First-principles data

Compound; System; Method; Remark; Minimum Al-Al distance across the vacant site [Å]
V_O in the a-Al₂O₃/Mo(110) stack (two Mo(110) electrodes, O excess of 6.2 nm⁻²); in amorphous Al₂O₃, 3.7 Å from the outermost electrode layer at interface 1, site with 3 Al nearest neighbours, areal density 8.9×10¹³ cm⁻²; HSE; one site in one model; 2.69